Compound  Symmetry  Theory  Result
monoclinic BaVO2N  No. 8  r2SCAN+rVV10  volume 13.3 Å³ per atom
γ-Ca2SiO4  No. 62  DFT (r2SCAN)  electronic permittivity by r2SCAN 2.82